Calculated properties

According to HSE06 ΔSCF on r²SCAN geometries, an In atom (with a share of the trapped electrons; neighbours O at 2.19, 2.20, 2.23, 2.24 and 2.28 Å; nearest metal Ga at 2.95 Å; 1.85 Å from the defect) at an O vacancy (charge 0; the missing O was bonded to 3 In and 1 Ga; nearest metals Ga at 1.4 Å, In at 1.9 Å, In at 2.2 Å, In at 2.6 Å and Ga at 3.4 Å) in amorphous form of InGaZnO4 (remark: not checked against measurements; a learned potential made the glass) has a core-level In 3d binding-energy shift (relative to its element's mean in the defect-free film) of -0.22 eV.
At the LAK ΔSCF on r²SCAN geometries level, an In atom (neighbours O at 2.09, 2.14, 2.19, 2.19 and 2.64 Å; H at 1.85 Å; nearest metal In at 3.12 Å; 1.85 Å from the defect) at an O vacancy holding one H (charge +1; as H on metal; the missing O was bonded to 3 In; nearest metals In at 1.6 Å, In at 2.2 Å, In at 2.4 Å, In at 3.1 Å and In at 3.8 Å) in amorphous form of In2O3 (remark: not checked against measurements; a learned potential made the glass; includes a lasting rearrangement of the glass; without the cell's charged background, about 0.2 eV higher per unit of positive charge) shows a core-level In 3d binding-energy shift (relative to its element's mean in the defect-free film) of 0.24 eV.
At the r²SCAN ΔSCF level, an In atom (with a share of the trapped electrons; neighbours O at 2.12, 2.19, 2.39 and 2.42 Å; nearest metal In at 3.10 Å; 1.85 Å from the defect) at an O vacancy (charge 0; the missing O was bonded to 3 In; nearest metals In at 1.8 Å, In at 1.9 Å, In at 2.5 Å, In at 3.2 Å and Zn at 3.5 Å) in amorphous 2:1:2 indium-gallium-zinc oxide (remark: not checked against measurements; a learned potential made the glass) shows a core-level In 3d binding-energy shift (relative to its element's mean in the defect-free film) of -0.52 eV.
According to LAK ΔSCF on r²SCAN geometries, an In atom (with a share of the trapped electrons; neighbours O at 2.17, 2.30, 2.33, 2.36 and 2.43 Å; nearest metal Ga at 2.76 Å; 2.96 Å from the defect) at interstitial H (charge -1; as a hydroxyl; nearest metals Zn at 2.5 Å, Ga at 2.8 Å, In at 2.8 Å, In at 3.0 Å and In at 3.0 Å) in amorphous 2:1:1 indium-gallium-zinc oxide (remark: not checked against measurements; a learned potential made the glass; it may ionize in a larger cell; metals trap two of the electrons, and in HSE06 such forms are almost never as stable as charge +1; without the cell's charged background, about 0.2 eV higher per unit of positive charge) has a core-level In 3d binding-energy shift (relative to its element's mean in the defect-free film) of -0.24 eV.
At the LAK ΔSCF on r²SCAN geometries level, an In atom (neighbours O at 2.13, 2.13, 2.14 and 2.22 Å; H at 1.75 Å; nearest metal In at 3.31 Å; 1.75 Å from the defect) at interstitial H (charge -1; as H on metal; nearest metals In at 1.8 Å, Ga at 2.7 Å, In at 2.9 Å, Ga at 3.3 Å and Ga at 3.7 Å) in amorphous 2:2:1 indium-gallium-zinc oxide (remark: not checked against measurements; a learned potential made the glass; usually not the lowest form at this charge; includes a lasting rearrangement of the glass; without the cell's charged background, about 0.2 eV higher per unit of positive charge) shows a core-level In 3d binding-energy shift (relative to its element's mean in the defect-free film) of -0.66 eV.